{"formula": "bare (-111)-oriented monoclinic HfO₂ surface", "case": "one impact of a neutral 50 eV Kr atom, θ = 0°, aim point 0.1 Å from the topmost Hf atom, impact parameters 1.69 Å to O at the top and 0.10 Å to Hf at 0.9 Å below the top, T = 0 K, depth positive below the host's topmost atom and negative above", "xc": "r²SCAN molecular dynamics", "remark": "one trajectory, not a mean", "projectile kinetic energy at 40.2 fs [eV]": 4.96, "projectile kinetic energy at 55.8 fs [eV]": 8.76, "projectile kinetic energy at 70.2 fs [eV]": 9.08, "projectile kinetic energy at 83.5 fs [eV]": 9.08}